Q: What does PBE give for CuAgNi$_2$ (Fm$\bar{3}$m)?
A: The mean Fermi velocity is 1.852 10⁵ m/s and the largest spin moment on one atom is 0.198 μB.

Q: What does revPBE give for Te (C2/m)?
A: The mean Fermi velocity is 5.976 10⁵ m/s.

Q: What does LDA give for CdSb (P4/mmm) (remark: doubtful)?
A: The mean Fermi velocity is 10.17 10⁵ m/s.

Task: estimate the PBE result for FeN (Fm-3m) (remark: not the ground state).
Answer: mean Fermi velocity 2.812 10⁵ m/s and spin polarisation near the Fermi level -49.72 %

Task: estimate the PBE result for FeMnW$_2$ (P4/mmm) (remark: doubtful).
Answer: mean Fermi velocity 2.442 10⁵ m/s

Q: What does PBEsol give for NiPt$_2$Ru (P4/mmm) (uniaxial strain ∥ [110]: -3.6%, transverse dimensions constant) (remark: doubtful)?
A: The mean Fermi velocity is 2.877 10⁵ m/s.

Q: What does rev-vdW-DF2 give for NiCl2 (Fm-3m) (at 3 GPa)?
A: The mean Fermi velocity is 1.774 10⁵ m/s, the largest spin moment on one atom is 1.353 μB and the enthalpy relative to the R-3m structure is 533.4 meV/atom.
Measurements on NiCl2 (CdCl2 type, R-3m) at ambient pressure find an ordered moment of 2.11 μB (for Ni).

Task: estimate the PBE result for HfMoN2 (P-3m1) (-3% biaxial strain in the (0001) plane) (remark: doubtful).
Answer: mean Fermi velocity 3.756 10⁵ m/s

Q: What does PBEsol give for L12 Cu$_3$Au (Pm$\bar{3}$m) (remark: doubtful)?
A: The mean Fermi velocity is 8.245 10⁵ m/s.

Q: What does r²SCAN give for RuRh (R-3m) (-2.25% biaxial strain in the (11-20) plane)?
A: The mean Fermi velocity is 6.400 10⁵ m/s, the energy relative to the unstrained cell is 31.07 meV/atom and the mean in-plane stress, positive in tension is -16.29 GPa.

Task: estimate the PBE result for TlErSeTe (R3m).
Answer: mean Fermi velocity 0.826 10⁵ m/s and largest spin moment on one atom 2.611 μB

Q: What does PBE+D3(BJ) give for TiS2 (P-3m1) (+1.5% uniaxial strain along [11-20])?
A: The mean Fermi velocity is 3.232 10⁵ m/s, the energy relative to the unstrained cell is 1.507 meV/atom and the uniaxial stress, positive in tension is 2.004 GPa.

Task: estimate the PBE result for BaGe (Cmcm) (remark: doubtful).
Answer: mean Fermi velocity 3.526 10⁵ m/s

Q: What does LDA give for AgNi (P4/mmm) (lattice parameters set to NiCu values)?
A: The mean Fermi velocity is 3.893 10⁵ m/s and the largest spin moment on one atom is 0.000 μB.

Q: What does PBE give for rock-salt InP (Fm-3m) (remark: doubtful)?
A: The mean Fermi velocity is 7.098 10⁵ m/s.

Q: What does PBE give for PbAgCoFe (F$\bar{4}$3m) (pressurized to 6 GPa)?
A: The mean Fermi velocity is 3.520 10⁵ m/s and the largest spin moment on one atom is 2.872 μB.